Calculated properties

Th2N2Te (space group I4/mmm)
functional: DFT (r2SCAN)
lattice thermal conductivity along a at 300 K by the Boltzmann equation in r2SCAN: 14.49 W/(m K)
lattice thermal conductivity along b at 300 K by the Boltzmann equation in r2SCAN: 14.49 W/(m K)
lattice thermal conductivity along c at 300 K by the Boltzmann equation in r2SCAN: 2.87 W/(m K)
free path beyond which half of the heat is carried at 300 K by the Boltzmann equation in r2SCAN: 20.8 nm
mean lattice thermal conductivity with one isotope of each element at 300 K by the Boltzmann equation in r2SCAN: 10.74 W/(m K)
share of the heat-carrying phonons' scattering that is by four-phonon collisions at 300 K by the Boltzmann equation in r2SCAN: 13.4 %

Zn2GeSiAs4 (space group #82)
functional: DFT (r2SCAN)
lattice thermal conductivity along a at 300 K by the Boltzmann equation in r2SCAN: 19.42 W/(m K)
lattice thermal conductivity along b at 300 K by the Boltzmann equation in r2SCAN: 19.42 W/(m K)
lattice thermal conductivity along c at 300 K by the Boltzmann equation in r2SCAN: 19.18 W/(m K)
free path beyond which half of the heat is carried at 300 K by the Boltzmann equation in r2SCAN: 243.9 nm
mean lattice thermal conductivity with one isotope of each element at 300 K by the Boltzmann equation in r2SCAN: 20.02 W/(m K)
share of the heat-carrying phonons' scattering that is by four-phonon collisions at 300 K by the Boltzmann equation in r2SCAN: 8.9 %

CaFeOSe (space group #62)
functional: DFT (r2SCAN)
remark: without scattering by spins
lattice thermal conductivity along a at 300 K by the Boltzmann equation in r2SCAN: 5.07 W/(m K)
lattice thermal conductivity along b at 300 K by the Boltzmann equation in r2SCAN: 5.63 W/(m K)
lattice thermal conductivity along c at 300 K by the Boltzmann equation in r2SCAN: 4.00 W/(m K)
mean lattice thermal conductivity with one isotope of each element at 300 K by the Boltzmann equation in r2SCAN: 4.95 W/(m K)
lattice thermal conductivity in its best direction at 300 K by the Boltzmann equation in r2SCAN: 5.63 W/(m K)

MgZn3S4 (space group #215)
functional: DFT (r2SCAN)
lattice thermal conductivity along a at 300 K by the Boltzmann equation in r2SCAN: 18.99 W/(m K)
lattice thermal conductivity along b at 300 K by the Boltzmann equation in r2SCAN: 18.99 W/(m K)
lattice thermal conductivity along c at 300 K by the Boltzmann equation in r2SCAN: 18.99 W/(m K)
free path beyond which half of the heat is carried at 300 K by the Boltzmann equation in r2SCAN: 280.3 nm
mean lattice thermal conductivity with one isotope of each element at 300 K by the Boltzmann equation in r2SCAN: 19.70 W/(m K)
share of the heat-carrying phonons' scattering that is by four-phonon collisions at 300 K by the Boltzmann equation in r2SCAN: 11.6 %

orthorhombic AgInS2
functional: DFT (r2SCAN)
lattice thermal conductivity along a at 300 K by the Boltzmann equation in r2SCAN: 0.82 W/(m K)
lattice thermal conductivity along b at 300 K by the Boltzmann equation in r2SCAN: 0.86 W/(m K)
lattice thermal conductivity along c at 300 K by the Boltzmann equation in r2SCAN: 0.96 W/(m K)
free path beyond which half of the heat is carried at 300 K by the Boltzmann equation in r2SCAN: 26.6 nm
mean lattice thermal conductivity with one isotope of each element at 300 K by the Boltzmann equation in r2SCAN: 0.88 W/(m K)
share of the heat-carrying phonons' scattering that is by four-phonon collisions at 300 K by the Boltzmann equation in r2SCAN: 33.2 %

Ti3GeO8 (space group #21)
functional: DFT (r2SCAN)
lattice thermal conductivity along a at 300 K by the Boltzmann equation in r2SCAN: 12.88 W/(m K)
lattice thermal conductivity along b at 300 K by the Boltzmann equation in r2SCAN: 8.82 W/(m K)
lattice thermal conductivity along c at 300 K by the Boltzmann equation in r2SCAN: 12.77 W/(m K)
free path beyond which half of the heat is carried at 300 K by the Boltzmann equation in r2SCAN: 40.3 nm
mean lattice thermal conductivity with one isotope of each element at 300 K by the Boltzmann equation in r2SCAN: 11.56 W/(m K)
share of the heat-carrying phonons' scattering that is by four-phonon collisions at 300 K by the Boltzmann equation in r2SCAN: 6.3 %

langasite-type La3Ga5SnO14
functional: DFT (r2SCAN)
lattice thermal conductivity along a at 300 K by the Boltzmann equation in r2SCAN: 1.07 W/(m K)
lattice thermal conductivity along b at 300 K by the Boltzmann equation in r2SCAN: 1.07 W/(m K)
lattice thermal conductivity along c at 300 K by the Boltzmann equation in r2SCAN: 1.58 W/(m K)
free path beyond which half of the heat is carried at 300 K by the Boltzmann equation in r2SCAN: 1.7 nm
mean lattice thermal conductivity with one isotope of each element at 300 K by the Boltzmann equation in r2SCAN: 1.24 W/(m K)
share of the heat-carrying phonons' scattering that is by four-phonon collisions at 300 K by the Boltzmann equation in r2SCAN: 20.0 %

Mg2SeS (space group #160)
functional: DFT (r2SCAN)
lattice thermal conductivity along a at 300 K by the Boltzmann equation in r2SCAN: 22.38 W/(m K)
lattice thermal conductivity along b at 300 K by the Boltzmann equation in r2SCAN: 22.38 W/(m K)
lattice thermal conductivity along c at 300 K by the Boltzmann equation in r2SCAN: 15.02 W/(m K)
free path beyond which half of the heat is carried at 300 K by the Boltzmann equation in r2SCAN: 76.8 nm
mean lattice thermal conductivity with one isotope of each element at 300 K by the Boltzmann equation in r2SCAN: 21.35 W/(m K)
share of the heat-carrying phonons' scattering that is by four-phonon collisions at 300 K by the Boltzmann equation in r2SCAN: 10.7 %

PbSb2Te4 (space group #166)
functional: r2SCAN+rVV10
lattice thermal conductivity along a at 300 K by the Boltzmann equation in r2SCAN: 1.32 W/(m K)
lattice thermal conductivity along b at 300 K by the Boltzmann equation in r2SCAN: 1.32 W/(m K)
lattice thermal conductivity along c at 300 K by the Boltzmann equation in r2SCAN: 0.56 W/(m K)
free path beyond which half of the heat is carried at 300 K by the Boltzmann equation in r2SCAN: 8.8 nm
mean lattice thermal conductivity with one isotope of each element at 300 K by the Boltzmann equation in r2SCAN: 1.07 W/(m K)
share of the heat-carrying phonons' scattering that is by four-phonon collisions at 300 K by the Boltzmann equation in r2SCAN: 10.7 %

stannite Cu2CdSiTe4 (space group I-42m)
functional: DFT (r2SCAN)
lattice thermal conductivity along a at 300 K by the Boltzmann equation in r2SCAN: 5.29 W/(m K)
lattice thermal conductivity along b at 300 K by the Boltzmann equation in r2SCAN: 5.29 W/(m K)
lattice thermal conductivity along c at 300 K by the Boltzmann equation in r2SCAN: 4.12 W/(m K)
free path beyond which half of the heat is carried at 300 K by the Boltzmann equation in r2SCAN: 117.3 nm
mean lattice thermal conductivity with one isotope of each element at 300 K by the Boltzmann equation in r2SCAN: 4.98 W/(m K)
share of the heat-carrying phonons' scattering that is by four-phonon collisions in r2SCAN at 300 K: 16.9 %

Cu3PTe2S2 (space group Pmn21)
functional: DFT (r2SCAN)
remark: without scattering by electrons
lattice thermal conductivity along a at 300 K by the Boltzmann equation in r2SCAN: 1.41 W/(m K)
lattice thermal conductivity along b at 300 K by the Boltzmann equation in r2SCAN: 1.27 W/(m K)
lattice thermal conductivity along c at 300 K by the Boltzmann equation in r2SCAN: 1.45 W/(m K)
mean lattice thermal conductivity with one isotope of each element at 300 K by the Boltzmann equation in r2SCAN: 1.38 W/(m K)
lattice thermal conductivity in its best direction at 300 K by the Boltzmann equation in r2SCAN: 1.45 W/(m K)

GaSiS3 (space group #162)
functional: r2SCAN+rVV10
lattice thermal conductivity along a at 300 K by the Boltzmann equation in r2SCAN: 4.43 W/(m K)
lattice thermal conductivity along b at 300 K by the Boltzmann equation in r2SCAN: 4.43 W/(m K)
lattice thermal conductivity along c at 300 K by the Boltzmann equation in r2SCAN: 1.63 W/(m K)
free path beyond which half of the heat is carried at 300 K by the Boltzmann equation in r2SCAN: 53.3 nm
mean lattice thermal conductivity with one isotope of each element at 300 K by the Boltzmann equation in r2SCAN: 3.53 W/(m K)
share of the heat-carrying phonons' scattering that is by four-phonon collisions at 300 K by the Boltzmann equation in r2SCAN: 6.5 %

HgBeTe2 (space group #122)
functional: DFT (r2SCAN)
lattice thermal conductivity along a at 300 K by the Boltzmann equation in r2SCAN: 1.71 W/(m K)
lattice thermal conductivity along b at 300 K by the Boltzmann equation in r2SCAN: 1.71 W/(m K)
lattice thermal conductivity along c at 300 K by the Boltzmann equation in r2SCAN: 1.56 W/(m K)
free path beyond which half of the heat is carried at 300 K by the Boltzmann equation in r2SCAN: 127.3 nm
mean lattice thermal conductivity with one isotope of each element at 300 K by the Boltzmann equation in r2SCAN: 1.66 W/(m K)
share of the heat-carrying phonons' scattering that is by four-phonon collisions at 300 K by the Boltzmann equation in r2SCAN: 22.0 %

BaZn2O3 (space group #71)
functional: DFT (r2SCAN)
lattice thermal conductivity along a at 300 K by the Boltzmann equation in r2SCAN: 4.32 W/(m K)
lattice thermal conductivity along b at 300 K by the Boltzmann equation in r2SCAN: 4.01 W/(m K)
lattice thermal conductivity along c at 300 K by the Boltzmann equation in r2SCAN: 3.94 W/(m K)
free path beyond which half of the heat is carried at 300 K by the Boltzmann equation in r2SCAN: 19.4 nm
mean lattice thermal conductivity with one isotope of each element at 300 K by the Boltzmann equation in r2SCAN: 4.11 W/(m K)
share of the heat-carrying phonons' scattering that is by four-phonon collisions at 300 K by the Boltzmann equation in r2SCAN: 7.7 %

GeSi7 (space group #215)
functional: DFT (r2SCAN)
lattice thermal conductivity along a at 300 K by the Boltzmann equation in r2SCAN: 68.61 W/(m K)
lattice thermal conductivity along b at 300 K by the Boltzmann equation in r2SCAN: 68.61 W/(m K)
lattice thermal conductivity along c at 300 K by the Boltzmann equation in r2SCAN: 68.61 W/(m K)
free path beyond which half of the heat is carried at 300 K by the Boltzmann equation in r2SCAN: 334.4 nm
mean lattice thermal conductivity with one isotope of each element at 300 K by the Boltzmann equation in r2SCAN: 76.44 W/(m K)
share of the heat-carrying phonons' scattering that is by four-phonon collisions at 300 K by the Boltzmann equation in r2SCAN: 5.0 %

BaSrV4N8 (space group #162)
functional: DFT (r2SCAN)
lattice thermal conductivity along a at 300 K by the Boltzmann equation in r2SCAN: 7.04 W/(m K)
lattice thermal conductivity along b at 300 K by the Boltzmann equation in r2SCAN: 7.04 W/(m K)
lattice thermal conductivity along c at 300 K by the Boltzmann equation in r2SCAN: 2.64 W/(m K)
free path beyond which half of the heat is carried at 300 K by the Boltzmann equation in r2SCAN: 35.9 nm
mean lattice thermal conductivity with one isotope of each element at 300 K by the Boltzmann equation in r2SCAN: 5.59 W/(m K)
share of the heat-carrying phonons' scattering that is by four-phonon collisions at 300 K by the Boltzmann equation in r2SCAN: 4.8 %

stannite CuZn2InS4 (space group #121)
functional: r2SCAN+rVV10
lattice thermal conductivity along a at 300 K by the Boltzmann equation in r2SCAN: 14.37 W/(m K)
lattice thermal conductivity along b at 300 K by the Boltzmann equation in r2SCAN: 14.37 W/(m K)
lattice thermal conductivity along c at 300 K by the Boltzmann equation in r2SCAN: 13.98 W/(m K)
free path beyond which half of the heat is carried at 300 K by the Boltzmann equation in r2SCAN: 214.8 nm
mean lattice thermal conductivity with one isotope of each element at 300 K by the Boltzmann equation in r2SCAN: 14.48 W/(m K)
share of the heat-carrying phonons' scattering that is by four-phonon collisions at 300 K by the Boltzmann equation in r2SCAN: 19.3 %

NdNiCl (space group #164)
functional: r2SCAN+rVV10
lattice thermal conductivity along a at 300 K by the Boltzmann equation in r2SCAN: 6.06 W/(m K)
lattice thermal conductivity along b at 300 K by the Boltzmann equation in r2SCAN: 6.06 W/(m K)
lattice thermal conductivity along c at 300 K by the Boltzmann equation in r2SCAN: 0.87 W/(m K)
free path beyond which half of the heat is carried at 300 K by the Boltzmann equation in r2SCAN: 29.7 nm
mean lattice thermal conductivity with one isotope of each element at 300 K by the Boltzmann equation in r2SCAN: 4.41 W/(m K)
share of the heat-carrying phonons' scattering that is by four-phonon collisions at 300 K by the Boltzmann equation in r2SCAN: 5.0 %

Ag2CuSbS4 (space group I-42m)
functional: DFT (r2SCAN)
remark: without scattering by electrons
lattice thermal conductivity along a at 300 K by the Boltzmann equation in r2SCAN: 1.04 W/(m K)
lattice thermal conductivity along b at 300 K by the Boltzmann equation in r2SCAN: 1.04 W/(m K)
lattice thermal conductivity along c at 300 K by the Boltzmann equation in r2SCAN: 0.67 W/(m K)
mean lattice thermal conductivity with one isotope of each element at 300 K by the Boltzmann equation in r2SCAN: 0.92 W/(m K)
lattice thermal conductivity in its best direction at 300 K by the Boltzmann equation in r2SCAN: 1.04 W/(m K)

Mg3CdTe4 (space group #115)
functional: r2SCAN+rVV10
lattice thermal conductivity along a at 300 K by the Boltzmann equation in r2SCAN: 6.60 W/(m K)
lattice thermal conductivity along b at 300 K by the Boltzmann equation in r2SCAN: 6.60 W/(m K)
lattice thermal conductivity along c at 300 K by the Boltzmann equation in r2SCAN: 4.83 W/(m K)
free path beyond which half of the heat is carried at 300 K by the Boltzmann equation in r2SCAN: 122.8 nm
mean lattice thermal conductivity with one isotope of each element at 300 K by the Boltzmann equation in r2SCAN: 6.16 W/(m K)
share of the heat-carrying phonons' scattering that is by four-phonon collisions at 300 K by the Boltzmann equation in r2SCAN: 18.0 %

NaMo3Se3 (space group #176)
functional: r2SCAN+rVV10
remark: without scattering by electrons
lattice thermal conductivity along a at 300 K by the Boltzmann equation in r2SCAN: 0.72 W/(m K)
lattice thermal conductivity along b at 300 K by the Boltzmann equation in r2SCAN: 0.72 W/(m K)
lattice thermal conductivity along c at 300 K by the Boltzmann equation in r2SCAN: 9.00 W/(m K)
mean lattice thermal conductivity with one isotope of each element at 300 K by the Boltzmann equation in r2SCAN: 3.70 W/(m K)
lattice thermal conductivity in its best direction at 300 K by the Boltzmann equation in r2SCAN: 9.00 W/(m K)

rhombohedral Al4C3 (space group R-3m)
functional: DFT (r2SCAN)
lattice thermal conductivity along a at 300 K by the Boltzmann equation in r2SCAN: 28.52 W/(m K)
lattice thermal conductivity along b at 300 K by the Boltzmann equation in r2SCAN: 28.52 W/(m K)
lattice thermal conductivity along c at 300 K by the Boltzmann equation in r2SCAN: 28.22 W/(m K)
free path beyond which half of the heat is carried at 300 K by the Boltzmann equation in r2SCAN: 53.9 nm
mean lattice thermal conductivity with one isotope of each element at 300 K by the Boltzmann equation in r2SCAN: 28.47 W/(m K)
share of the heat-carrying phonons' scattering that is by four-phonon collisions at 300 K by the Boltzmann equation in r2SCAN: 4.2 %

Ag2In2TeSe3 (space group C2)
functional: DFT (r2SCAN)
lattice thermal conductivity along a at 300 K by the Boltzmann equation in r2SCAN: 1.01 W/(m K)
lattice thermal conductivity along b at 300 K by the Boltzmann equation in r2SCAN: 0.88 W/(m K)
lattice thermal conductivity along c at 300 K by the Boltzmann equation in r2SCAN: 1.00 W/(m K)
free path beyond which half of the heat is carried at 300 K by the Boltzmann equation in r2SCAN: 38.6 nm
mean lattice thermal conductivity with one isotope of each element at 300 K by the Boltzmann equation in r2SCAN: 0.96 W/(m K)
share of the heat-carrying phonons' scattering that is by four-phonon collisions at 300 K by the Boltzmann equation in r2SCAN: 32.6 %

Sc3AlN2 (space group P63/mmc)
functional: DFT (r2SCAN)
remark: without scattering by electrons; metallic, and in good metals electrons carry most of the heat; the lattice part leaves out scattering by electrons, so may be too high
lattice thermal conductivity along a at 300 K by the Boltzmann equation in r2SCAN: 11.76 W/(m K)
lattice thermal conductivity along b at 300 K by the Boltzmann equation in r2SCAN: 11.76 W/(m K)
lattice thermal conductivity along c at 300 K by the Boltzmann equation in r2SCAN: 7.03 W/(m K)
mean lattice thermal conductivity with one isotope of each element at 300 K by the Boltzmann equation in r2SCAN: 10.18 W/(m K)
lattice thermal conductivity in its best direction at 300 K by the Boltzmann equation in r2SCAN: 11.76 W/(m K)